Calculations on a substrate-free Hf0.5Zr0.5O2 film with a thickness of 4 cation layers, cut parallel to the (001) plane of the polar Pca21 crystal (polar axis c, Hf and Zr in alternate planes, 1×2 cell, with 1 × (O²⁻ added on the positive face and O²⁻ taken off on the negative face) per 53 Å² cell) with LDA on r²SCAN+rVV10 geometries (remark: not checked against measurements; it may have no barrier to the lower form; only metastable) yield an E_vac at the face with positive polarisation charge referenced to E_vac at the face with negative polarisation charge of -0.26 eV.